Calculated properties

| Formula | Symmetry | Case | Method | Remark | Theoretical direct gap E$_{g}$,dir [eV] |
|---|---|---|---|---|---|
| cubic SiF$_{4}$ | I$\bar{4}$3m | at 6 GPa | r2SCAN+D3(BJ) | doubtful | 9.842 |
| tetragonal CsSrH$_{2}$F | P4/mmm | - | DFT-HSE06 | - | 3.772 |